Computed values

[G0W0@ωB97X-D3(BJ)//ωB97X-D3(BJ)] gaseous Ir(MeCp)(cod), name: (1,5-cyclooctadiene)(methylcyclopentadienyl)iridium (remark: not checked against measurements): binding energy of occupied level 25 counted down from the HOMO, degenerate levels counted once = 18.1 eV, binding energy of occupied level 26 counted down from the HOMO, degenerate levels counted once = 19.0 eV, binding energy of occupied level 27 counted down from the HOMO, degenerate levels counted once = 20.9 eV, binding energy of occupied level 28 counted down from the HOMO, degenerate levels counted once = 21.5 eV, binding energy of occupied level 29 counted down from the HOMO, degenerate levels counted once = 22.6 eV, binding energy of occupied level 30 counted down from the HOMO, degenerate levels counted once = 23.8 eV
[G0W0@ωB97X-D3(BJ)//ωB97X-D3(BJ)] gaseous SiH2(NsBu2), name: (di-sec-butylamido)dihydridosilicon (remark: not checked against measurements): binding energy of occupied level 25 counted down from the HOMO, degenerate levels counted once = 23.2 eV, binding energy of occupied level 26 counted down from the HOMO, degenerate levels counted once = 24.3 eV, binding energy of occupied level 27 counted down from the HOMO, degenerate levels counted once = 25.3 eV, binding energy of occupied level 28 counted down from the HOMO, degenerate levels counted once = 27.8 eV
[G0W0@ωB97X-D3(BJ)//ωB97X-D3(BJ)] gaseous dmamp, name: 1-dimethylamino-2-methyl-2-propoxyl radical (remark: not checked against measurements): binding energy of occupied level 25 counted down from the HOMO, degenerate levels counted once = 24.4 eV, binding energy of occupied level 26 counted down from the HOMO, degenerate levels counted once = 28.7 eV, binding energy of occupied level 27 counted down from the HOMO, degenerate levels counted once = 29.7 eV, binding energy of occupied level 28 counted down from the HOMO, degenerate levels counted once = 30.8 eV
[G0W0@ωB97X-D3(BJ)//ωB97X-D3(BJ)] gaseous MnCp(CO)(PF3), name: carbonyl(cyclopentadienyl)(trifluorophosphine)manganese (remark: not checked against measurements; a ground state's spin is unsure): binding energy of occupied level 25 counted down from the HOMO, degenerate levels counted once = 22.1 eV, binding energy of occupied level 26 counted down from the HOMO, degenerate levels counted once = 22.9 eV, binding energy of occupied level 27 counted down from the HOMO, degenerate levels counted once = 27.3 eV, binding energy of occupied level 28 counted down from the HOMO, degenerate levels counted once = 34.5 eV, binding energy of occupied level 29 counted down from the HOMO, degenerate levels counted once = 37.9 eV, binding energy of occupied level 30 counted down from the HOMO, degenerate levels counted once = 39.4 eV